With rev-vdW-DF2, we obtain for an isolated sheet of ordered Sn0.5Ge0.5Se (space group Pmc2_1) (3 layers thick) (remark: doubtful) an ionization potential of 4.93 eV.
With rev-vdW-DF2, we obtain for an isolated sheet of lead selenide (PbSe) (space group Cmcm) (1-layer) an ionization potential of 4.64 eV.